Simulation summary

r2SCAN meta-GGA predicts that potassium in an interstitial position in luzonite-type Ga0.75Al0.25As (alloy with an ordered atomic arrangement) (remark: this charge state isn't settled) has a Bader charge of the K atom in charge state -1 of 0.72 e. r2SCAN meta-GGA predicts that potassium replacing lead in orthorhombic lead zirconate (4h site, CN = 8 (O), d_avg = 2.73 Å) has a Bader charge of the K atom in charge state +1 of 0.84 e and a Bader charge of the K atom in charge state -1 of 0.83 e.